TiN(111), with a full layer of NH in the places of the next N, surface N atom (bonded to 3 Ti, and to Si of the adsorbate; 0.1 Å above the adsorbate-free surface's top heavy atom) beside the adsorbed product of the step N-H* + SiH2Cl2 → N-SiH2Cl* + HCl, coverage 1.08 per nm² | r²SCAN+rVV10 (remark: an idealized termination; the product may have lower forms) | shortest N–Ti bond: 2.06 Å | distance from N to its farthest bonded Ti neighbor: 2.09 Å | N–Si(ads) bond length: 1.68 Å